Computed values

We ran r2SCAN+D3(BJ) on monoclinic ordered Y$_2$OI$_{0.5}$Br$_{1.5}$ [Cm] and found that its mean Br–neighbor distance (3 nearest neighbors) is 2.919 Å and its mean I–neighbor distance (3 nearest neighbors) is 3.122 Å. We ran rev-vdW-DF2 on monoclinic ordered MgAcGeI$_{0.5}$Br$_{0.5}$ [P2/m] and found that its mean Br–neighbor distance (3 nearest neighbors) is 3.208 Å and its mean I–neighbor distance (3 nearest neighbors) is 3.424 Å. We ran r2SCAN+D3(BJ) on triclinic ordered ZrIBr$_{0.75}$Cl$_{0.25}$ [P1] and found that its mean Br–neighbor distance (3 nearest neighbors) is 2.815 Å. When monoclinic Y$_2$OBr$_2$ [C2/m] is calculated with r2SCAN+D3(BJ), the mean Br–neighbor distance (3 nearest neighbors) is 2.918 Å. We ran r2SCAN+D3(BJ) on Y2OIBr [C2/m] and found that its mean Br–neighbor distance (3 nearest neighbors) is 2.901 Å and its mean I–neighbor distance (3 nearest neighbors) is 3.141 Å. When triclinic ordered ZrIBr$_{0.5}$Cl$_{0.5}$ [P1] is calculated with r2SCAN+D3(BJ), the mean Br–neighbor distance (3 nearest neighbors) is 2.796 Å. We ran rVV10 on monoclinic ordered SrPb$_2$I$_{5.5}$Br$_{0.5}$ [Pm] and found that its mean Br–neighbor distance (3 nearest neighbors) is 3.076 Å and its mean I–neighbor distance (3 nearest neighbors) is 3.285 Å.